{"formula": "OH-covered a-SiO2 with 4.1 OH sites per nm²", "case": "reaction O-H* + O-Ge(OH)3* → (O)2Ge(OH)2* + H2O (condensation; following O-H* + GeCl4 → O-GeCl3* + HCl and then O-GeCl3* + H2O → O-GeCl2(OH)* + HCl and then O-GeCl2(OH)* + H2O → O-GeCl(OH)2* + HCl and then O-GeCl(OH)2* + H2O → O-Ge(OH)3* + HCl; the grafted Ge is bonded to one O of the surface), 1.45 nm² cell", "xc": "r2SCAN+rVV10", "remark": "one patch of a glass that a learned potential made; charges from the smooth valence density", "Bader partial charge q of the H reaction center in the transition state [e]": 0.67, "Bader partial charge q of the Ge reaction center in the transition state [e]": 2.52}
{"formula": "(Sr, Ta)-codoped t-HfO2 (P42/nmc) with dopants on 6.25% and 12.5% of cation sites, respectively", "case": "stress-free, one quasi-random Hf26Ta4Sr2O64 cell", "xc": "r2SCAN+rVV10", "remark": "the tetragonal cell is distorted, and is tetragonal only on average", "mean Born effective charge on Ta atoms [e]": 6.23, "mean Born effective charge on Hf atoms [e]": 5.28, "mean Born effective charge on Sr atoms [e]": 2.59, "mean Born effective charge on O atoms [e]": -2.61}
{"formula": "otherwise H-covered Si(110)", "case": "band of the Si-H stretch of SiH bonded to Ge and two Si (one mode per cell) at the reacting site after the step SiH2Cl2(g) → SiH2Cl* + Cl* (at two bonded surface atoms (bare Si and bare Ge)), 1.3 nm² cell", "xc": "r2SCAN+rVV10", "remark": "the product may have lower forms", "harmonic vibrational frequency [cm^-1]": 2152, "band position with Morse anharmonic correction [cm^-1]": 2073, "ν̃_harm with H replaced by ²H [cm^-1]": 1548}
{"formula": "a-InGaZnO4 (cooling rate 3 K/ps)", "case": "Zn atom (bonded to 4 O; 3.70 Å from the defect) at an O vacancy holding one H (charge -1; as H on metal; the missing O was bonded to 2 In and 1 Zn; nearest metals In at 1.8 Å, In at 1.9 Å, Zn at 2.2 Å, Ga at 3.3 Å and Zn at 3.5 Å)", "xc": "LAK on r2SCAN geometries", "remark": "such values missed their lab check; a learned potential made the glass; it may ionize in a larger cell; metals trap two of the electrons, and in HSE06 such forms are almost never as stable as charge +1", "zinc-67 quadrupolar coupling C_Q [MHz]": -20.2}
{"formula": "amorphous oxide with a metal composition of In:Ga:Zn = 2:3:1", "case": "O atom (bonded to 1 In, 1 Ga and 1 Zn; 2.58 Å from the defect) at an O vacancy holding one H (charge -1; as H on metal; the missing O was bonded to 1 In, 2 Ga and 1 Zn; nearest metals Zn at 1.6 Å, Ga at 2.0 Å, Ga at 2.1 Å, In at 2.5 Å and Ga at 2.9 Å)", "xc": "HSE06 on r2SCAN geometries", "remark": "such values missed their lab check; a learned potential made the glass; it may ionize in a larger cell; metals trap two of the electrons, and in HSE06 such forms are almost never as stable as charge +1", "electric quadrupole coupling constant C_Q of the O-17 nucleus [MHz]": 5.84}
{"formula": "the gas-phase abstraction Nb(N(CH3)2)5 + CH3 → Nb(CH3NCH2)(N(CH3)2)4 + CH4", "xc": "ωB97X-D3(BJ)", "d(C-H) for the reacting bond of reactant 1 [angstrom]": 1.10, "Mayer bond order of the reacting C-H bond in the first reactant": 0.96, "Hirshfeld partial charge on the Nb atom of the first reactant [e]": 0.85, "Hirshfeld charge q(C) at the first reactant's reaction site [e]": -0.08}
{"formula": "monoclinic vanadium phosphide (VP2)", "sg": "C2/m", "case": "axes b < c < a", "xc": "r2SCAN + Boltzmann transport with electron-phonon scattering", "remark": "this method missed its lab check", "resistivity due to phonon scattering at T = 295 K (1/σ_avg, with σ averaged over directions) [micro-ohm cm]": 64.3, "electron mean free path λ at 295 K, from the ρλ product and the phonon-limited resistivity [nm]": 14.1}
{"formula": "cubic gallium arsenide (GaAs)", "sg": "F-43m", "case": "Li interstitial at the (111) ISF, charge +1, relative to its lowest site in the bulk on the polar fault's lower-energy side", "xc": "r2SCAN (VASP)", "remark": "not checked against measurements; a relaxation didn't converge; uncertain by about 0.005 eV from the potential step across the fault", "site energy at 11.1 Å from the fault center toward the cation face, next to 4 Ga and 6 As [eV]": 0.139, "relative defect energy ΔE at a site with 4 gallium and 6 arsenic neighbours, 11.9 Å from the fault mid-plane on the anion-face side [eV]": 0.140}